Formula; Space group; System; Functional; Remark; Result
L12 Fe₃Ga; -; Au substituting for Fe, substituted fraction x = 1/24; r2SCAN; -; energy of substitution 0.71 eV
Ba₂CdAsP; Ima2; -; HSE06; -; average distance from P to its 2 nearest neighbors 2.679 Å
SrMgAg; Pnma; (100) facet, 7.7 Å thick film; r²SCAN+D4; doubtful; near-Fermi-level density of states (DOS, window half-width ≈ 0.2 eV) 0.604 states/eV per atom
In₇AlP₄As₄; Pm; neutral Al on the P site (site 3 of 4), 32-atom supercell, referenced to the pure elements; r2SCAN; doubtful; energy of formation 2.46 eV